First-principles data

Within r²SCAN, rosiaite-type CoGeTeO₆ is found to have a bulk modulus K of 157 GPa.
Within r²SCAN+rVV10, PtTl₆Se₂ in R3̄ is found to have a bulk modulus K of 26 GPa.
Bi2S in P2/m was studied in r²SCAN+rVV10, where its bulk modulus K equals 34 GPa.
Within r²SCAN+rVV10, La₃NTe in Pnma is found to have a bulk modulus K of 67 GPa.
RbY₅Te₁₄ in P2₁/m was studied in r²SCAN+rVV10, where its bulk modulus K equals 27 GPa.
Within r²SCAN, Pb3BiRhIr3O14 in R-3m is found to have a bulk modulus K of 175 GPa.
Within r²SCAN+U, Ba₂Sr₂NiFeMo₂O₁₂ in Pmmm is found to have a bulk modulus K of 145 GPa.
Within r²SCAN, KTl₃Cr₂V₂F₁₂ in P4̄m2 is found to have a bulk modulus K of 67 GPa.